Calculated properties

compound  symmetry  case  theory  mean outward displacement of first-shell atoms from the defect site [angstrom]  largest host-atom relaxation distance [angstrom]
VNb2TaN4  P-6m2, no. 187  Va_V[0] defect, 32-atom cell  DFT-r2SCAN  0.115  0.138
Ru4NbY3  P4/mmm, no. 123  Va_Y[0] defect (14-fold site), 32-atom cell  DFT-r2SCAN  -0.021  0.130
Al9NbTi2  Immm, no. 71  Va_Ti[0] defect, 36-atom cell  DFT-r2SCAN  -0.018  0.130
Cd4HgZn3Se8  P3m1  neutral Zn-on-Cd antisite (site 1 of 4), 48-atom cell  DFT-r2SCAN  -0.162  0.170
ordered In0.625Ga0.375P0.75As0.25  Pm, no. 6  Ga_In[0] defect (site 2 of 5), 32-atom cell  DFT-r2SCAN  -0.122  0.149
CoIr2Sc3  P-3m1, no. 164  Va_Ir[0] defect (site 1 of 3), 36-atom cell  DFT-r2SCAN  -0.043  0.056
Ge6SSe4Te  P3m1  neutral S-on-Se antisite (site 4 of 4), 36-atom cell  DFT-HSE06  -0.025  0.081
Zn4Cd2S3Te3  P3m1, no. 156  Va_S[0] defect (next to 4 Zn), 48-atom cell  DFT-r2SCAN  0.009  0.729
Ca5Ir2Bi  Fmmm  neutral Ir-on-Ca antisite (14-fold site), 32-atom cell  DFT-r2SCAN  -0.145  0.503
In3AgRh2Y3  P31m, no. 157  Va_In[0] defect, 27-atom cell  DFT-r2SCAN  -0.633  2.473
ZnGa2S2Te2  P1  neutral Zn vacancy, 35-atom cell  DFT-r2SCAN  -0.149  0.917
zinc-blende gallium nitride  -  Va_N[0] defect, 32-atom cell  DFT-PBEsol  -0.047  0.047
CaAuZnGa2  Imm2  neutral Au-on-Ga antisite (4-fold site), 25-atom cell  DFT-r2SCAN  0.096  0.110
Cu3Ni4Co  P2/m, no. 10  Cu_Co[0] defect, 32-atom cell  DFT-PBEsol  0.016  0.065
In5Pt  I4/mcm, no. 140  Va_In[0] defect (10-fold site), 24-atom cell  DFT-r2SCAN  -0.161  0.221
WV6Ge  Pm-3, no. 200  Ge_V[0] defect, 32-atom cell  DFT-r2SCAN  0.027  0.103
AlCuCo  P3m1, no. 156  Co_Al[0] defect, 27-atom cell  DFT-r2SCAN  -0.027  0.065
Ni3Si4  P-1, no. 2  Va_Ni[0] defect (8-fold site), 35-atom cell  DFT-r2SCAN  -0.050  0.190
MoW2Se2Te4  P-6m2, no. 187  W_Te[0] defect (site 2 of 2), 36-atom cell  r2SCAN+rVV10  -0.311  0.312
Ag3Cs3P2  R-3m, no. 166  Va_Cs[0] defect (14-fold site), 32-atom cell  DFT-r2SCAN  -0.145  0.794
Mg3Ag7Ga2  I4/mmm  neutral Mg vacancy (14-fold site), 24-atom cell  DFT-r2SCAN  -0.079  0.147
Ga2Rh4Mg5  P-1, no. 2  Va_Ga[0] defect, 33-atom cell  DFT-r2SCAN  -0.053  0.396
HgZn7SeTe7  Pm  neutral Hg-on-Zn antisite (site 2 of 7), 32-atom cell  DFT-r2SCAN  0.134  0.184
GaTi5Si2  I4/mcm, no. 140  Va_Ti[0] defect (14-fold site), 32-atom cell  DFT-r2SCAN  -0.006  0.109